Calculated properties

According to r²SCAN, Fe1 Ge1 Rh2 in I4/mmm has a local magnetic moment on Rh of 0.44 Bohr magnetons and a local magnetic moment on Fe of 3.32 Bohr magnetons.